DFT results

Formula	Space group	Case	Theory	Remark	Result
NbWSe2Te2	P-6m2, #187	Ta replacing W (TaW), x_Ta = 11.1%	rev-vdW-DF2	doubtful	DOS within ~0.4 eV of EF 0.553 states/eV per atom
ZnAg3	P6_3/mmc, #194	Cu replacing Zn (CuZn), x_Cu = 25%	r2SCAN	-	DOS within ~0.4 eV of EF 0.281 states/eV per atom
Hf3TaSe7Te	P3m1, #156	Sb replacing Ta (SbTa), 1 of 4 replaced	r2SCAN	-	DOS within ~0.4 eV of EF 0.180 states/eV per atom
RuIr6	C2/m, #12	-	PBEsol	-	DOS within ~0.4 eV of EF 0.906 states/eV per atom
HfWN2	P-6, #174	-	PBEsol	-	DOS within ~0.4 eV of EF 0.161 states/eV per atom
cubic CuSe2	-	-	WC	-	DOS within ~0.4 eV of EF 0.568 states/eV per atom
TiC	P6_3/mmc, #194	-	LDA	-	DOS within ~0.4 eV of EF 0.143 states/eV per atom
Pd2AuInSn	P3m1, #156	Cd replacing Pd (CdPd) (next to 3 Au, 2 In, 3 Pd and 3 Sn), 1 of 12 replaced	LDA	-	DOS within ~0.4 eV of EF 0.381 states/eV per atom
MgLa2Ni2	P4/mbm	-	PBEsol	-	DOS within ~0.4 eV of EF 0.725 states/eV per atom
Ag10NiPdSn4	Fmm2, #42	-	r2SCAN	-	DOS within ~0.4 eV of EF 0.331 states/eV per atom; ΔH_mix relative to Ag5NiSn2 (Pmm2) and Ag5PdSn2 (Pmm2) -0.172 meV/atom
HfZrSe2Te2	P-3m1, #164	In replacing Hf (InHf), 1 of 4 replaced	r2SCAN+rVV10	-	DOS within ~0.4 eV of EF 0.206 states/eV per atom
Cu	Fm-3m, #225	Li at a substitutional site (LiCu), 1 of 27 replaced	PBEsol	-	DOS within ~0.4 eV of EF 0.288 states/eV per atom
WMoSi4	Pmmn, #59	neutral B in an interstitial position (B_i), 24 atoms per supercell	LDA	-	DOS within ~0.4 eV of EF 0.237 states/eV per atom
Be4PdZn	F-43m, #216	Al replacing Zn (AlZn), 1 of 4 replaced	TPSS	-	DOS within ~0.4 eV of EF 0.145 states/eV per atom
rocksalt TiN	-	neutral native N interstitial (N_i), 32 atoms per supercell	PBEsol	-	DOS within ~0.4 eV of EF 0.375 states/eV per atom
Mg3ZnIn2	P-62m	neutral In vacancy, 36-atom cell	r2SCAN	-	DOS within ~0.4 eV of EF 0.380 states/eV per atom
cubic perovskite BaRuO3	Pm-3m, #221	-	PW91	-	DOS within ~0.4 eV of EF 0.646 states/eV per atom
Ta5NbC6	P2/m	-	WC	-	DOS within ~0.4 eV of EF 0.318 states/eV per atom
Si2CGe	Pmn2_1, #31	-	LDA	-	DOS within ~0.4 eV of EF 0.129 states/eV per atom
AlB2-type ScB2	-	-	LDA	-	DOS within ~0.4 eV of EF 0.304 states/eV per atom
HfZr7C2N6	Pm, #6	-	LDA	-	DOS within ~0.4 eV of EF 0.285 states/eV per atom
NaSn2As2	R-3m, #166	Pb replacing As (PbAs), 1 of 14 replaced	PBEsol	-	DOS within ~0.4 eV of EF 0.271 states/eV per atom
TaSiC2	R3m, #160	neutral H in an interstitial position (H_i), 28 atoms per supercell	PW91	-	DOS within ~0.4 eV of EF 0.317 states/eV per atom
MoSi3C4	Cm, #8	-	PBE	-	DOS within ~0.4 eV of EF 0.233 states/eV per atom